First-principles data

a learned potential, on slabs that it relaxed and DFT didn't gives MgSi24As28 [No. 12] an area-weighted surface energy of the Wulff shape (MLIP-relaxed slabs, no DFT relaxation) of 0.43 J m-2, a surface area share of the dominant form in the equilibrium morphology (slabs relaxed by ML potential, not DFT) of 33 %, an equilibrium morphology flatness from MLFF-optimised slabs without DFT re-optimisation of 1.67, an elongation of the Wulff construction from slabs optimized with a machine learning interatomic potential but not with DFT of 2.5 and a sphericity Ψ of the Wulff construction from slabs optimized with a machine-learned interatomic potential and not with DFT of 0.72.
r²SCAN+U gives Mn5O8 [No. 31] a free energy of adsorption ΔG_ads of OH of 1.00 eV, an overpotential for water oxidation to O₂ of 0.91 V, a free energy change from *OH to *O of 2.14 eV and an unsigned offset of the step free energy ΔG(OH → O) from 1.6 eV of 0.54 eV.
r²SCAN predicts that CsLi2Au4 [P4/mmm] has an E_form of -0.39 eV atom⁻¹.
r²SCAN predicts that Ta2HfO7 [No. 52] has a magnetic moment per atom of 0.00 Bohr magnetons per atom.